First-principles data

ScHfZr₂N in Cmc2₁; GGA-PBEsol; energy of mixing from ScZr3N and ScHf3N in the Cmcm structure: -7.806 meV/atom
ordered ScHf₂.₅Zr₀.₅N in Amm2; GGA-PBE; energy of mixing from ScZr3N and ScHf3N in the Cmcm structure: -6.704 meV/atom